We ran HSE on BaVS₂O₈ in #148 and found that its calculated bandgap energy is 4.76 eV.

When CuPtPdRh in #99 is calculated with HSE, the calculated bandgap energy is 0.00 eV.

We ran r²SCAN on Na3PaTi2S6 in C2/m and found that its calculated bandgap energy is 0.35 eV.

We ran r²SCAN on Co₄FeGe in #12 and found that its calculated bandgap energy is 0.00 eV.

We ran HSE on ZnTa₂O₆ (zinc tantalate) in #150 and found that its calculated bandgap energy is 4.80 eV. Experiment gives ZnTa2O6 (Pbcn) a band gap of 4.36 eV.

We ran r2SCAN+rVV10 on UNpBr6 in C2/m and found that its calculated bandgap energy is 0.95 eV.

We ran HSE on Cu10Co4MnSn5S20 in I-4 and found that its calculated bandgap energy is 1.64 eV.

We ran HSE on C13H18Cl2FeN4O in P1 and found that its calculated bandgap energy is 3.07 eV.

We ran r2SCAN+rVV10 on Ca₆Sb₂AsP in #14 and found that its calculated bandgap energy is 1.44 eV.

When Li4MgTeO6 in C2 is calculated with r²SCAN, the calculated bandgap energy is 4.27 eV.

We ran HSE on Bi₃KO₄I₂ in #38 and found that its calculated bandgap energy is 2.66 eV.

We ran HSE on Tl2MnBr4 in P21/m and found that its calculated bandgap energy is 4.10 eV.

When C12H16Br2MnN8 in C2/c is calculated with HSE, the calculated bandgap energy is 4.50 eV.

We ran HSE on ZrCu₂TeSe₂ in #12 and found that its calculated bandgap energy is 0.68 eV.

We ran HSE on V₂K₂O₅ in #12 and found that its calculated bandgap energy is 3.25 eV.

When HoTaO₄ (holmium tantalate) in #13 is calculated with HSE (remark: 4f levels left out), the calculated bandgap energy is 5.70 eV.